r²SCAN+rVV10 run on Sr2Mg2HfScAu4 (C222), on the lattice of Sr2Mg2HfScPt4 finished: density of states within about 0.2 eV of the Fermi energy = 0.855 states/eV per atom
WC run on CaPdAgGa (R3m) finished: density of states within about 0.2 eV of the Fermi energy = 0.487 states/eV per atom, average v_F = 7.134 10⁵ m/s
optB88-vdW run on Ta₃VW₄ (P4/mmm, tetragonal) finished: density of states within about 0.2 eV of the Fermi energy = 0.740 states/eV per atom
HISS run on TiCu2Sn (I4/mmm) finished: density of states within about 0.2 eV of the Fermi energy = 0.426 states/eV per atom, average v_F = 5.349 10⁵ m/s
AM05 run on Ti₃NbIn₂ (P4/mmm, tetragonal), at a pressure of 10 GPa finished: density of states within about 0.2 eV of the Fermi energy = 0.691 states/eV per atom
DFT-HSE06 run on MoNiRu (P-6m2), on the lattice of MoNiCu finished: density of states within about 0.2 eV of the Fermi energy = 0.619 states/eV per atom, degree of spin polarisation around E_F = -11.57 %, maximum local spin moment = 0.951 μB
r²SCAN-L run on ZrInSi₂ (P4/mmm, tetragonal), in the ZrInAl₂ lattice finished: density of states within about 0.2 eV of the Fermi energy = 0.519 states/eV per atom
PBEsol+D3(BJ) run on LiBaGaBi₂ (I4̄m2, tetragonal) finished: density of states within about 0.2 eV of the Fermi energy = 0.138 states/eV per atom
mBEEF run on MnRuCoAl (F4̄3m, cubic) finished: density of states within about 0.2 eV of the Fermi energy = 0.912 states/eV per atom, average v_F = 1.307 10⁵ m/s, degree of spin polarisation around E_F = 88.30 %, maximum local spin moment = 2.898 μB
MS1 run on TiZrSeTe3 (P3m1), on the lattice of TiMoSeTe3 finished: density of states within about 0.2 eV of the Fermi energy = 0.445 states/eV per atom
DFT-r2SCAN run on Sr₂GaO₄ (I4/mmm, tetragonal), in the Sr₂AlO₄ lattice (remark: doubtful: the average over energy may be far from the value at the Fermi level itself, and can even change the other way) finished: density of states within about 0.2 eV of the Fermi energy = 1.348 states/eV per atom
PBEsol+SOC run on Ag₄Pd₄Ge (I4/mmm, tetragonal) finished: density of states within about 0.2 eV of the Fermi energy = 0.403 states/eV per atom
r²SCAN+SOC run on RhTeS₂ (C2/m, monoclinic) finished: density of states within about 0.2 eV of the Fermi energy = 0.290 states/eV per atom, average v_F = 6.114 10⁵ m/s
DFT-r2SCAN run on PdPb2 (I4/mcm), on the lattice of PdIn2 finished: density of states within about 0.2 eV of the Fermi energy = 0.418 states/eV per atom
HISS+SOC run on NbB₄ (P6₃/mmc, hexagonal) finished: density of states within about 0.2 eV of the Fermi energy = 0.182 states/eV per atom
DFT-r2SCAN run on BaAgAl₂Si (Imm2, orthorhombic), in the BaMgAl₂Si lattice finished: density of states within about 0.2 eV of the Fermi energy = 0.303 states/eV per atom